SiCl2N(CH3)2 adsorbed on Ni/Si-terminated NiSi(111); rev-vdW-DF2; minimum bond length from adsorbed-species nitrogen to surface silicon 1.96 angstrom; minimum bond length from adsorbed-species silicon to surface nickel 2.20 angstrom; shortest bond between an Si atom of the adsorbate and an Si atom of the surface 2.74 angstrom; d_C–N of the adsorbed species 1.49 angstrom; d_N–Si of the adsorbed species 1.93 angstrom; longest intra-adsorbate Si-Cl bond length 2.10 angstrom
Zr(NEtMe)4 adsorbed on bare CoSi2(111), ending in a Si-Co-Si trilayer, undissociated, 0.91 molecules/nm²; vdW-DF2; min. d(N–Si), adsorbate N to surface Si 1.91 angstrom